Simulation summary

## TiSnSe4 [P3m1, #156], substitutional bismuth on the tin site, on 1 of 4 sublattice sites
SevenNet-0+D3(BJ) (machine-learned potential) results
substitution energy E_sub: 0.86 eV

## Pb2CO3Br2 [P4/mbm], Se substituting for Br (13-fold site), 1 in 8
PBEsol results
substitution energy E_sub: 2.40 eV

## CuAl7 [C2/m, #12], substitutional indium on the aluminum site (site 1 of 4), on 1 of 21 sublattice sites
PBE+D3 results
remark: doubtful: it includes the strain energy of another functional's geometry
substitution energy E_sub: 0.85 eV

## HfTa2Nb2C5 [Cm, #8], substitutional nitrogen on the carbon site (next to 3 Nb and 3 Ta), on 1 of 15 sublattice sites
revPBE results
remark: doubtful: it includes the strain energy of another functional's geometry
substitution energy E_sub: -0.93 eV

## 2H-WTe2, substitutional bismuth on the tellurium site, on 1 of 16 sublattice sites
LDA results
remark: doubtful: it includes the strain energy of another functional's geometry
substitution energy E_sub: 1.53 eV

## TiSb2 [I4/mcm, #140], substitutional molybdenum on the titanium site, on 1 of 8 sublattice sites
PBEsol results
substitution energy E_sub: 1.51 eV

## TiTaC2 [R-3m, #166], substitutional phosphorus on the carbon site, on 1 of 14 sublattice sites
PBEsol results
substitution energy E_sub: 1.40 eV

## LiRh2Si2 [P4/mbm, #127], substitutional indium on the silicon site, on 1 of 12 sublattice sites
PBE results
substitution energy E_sub: 1.11 eV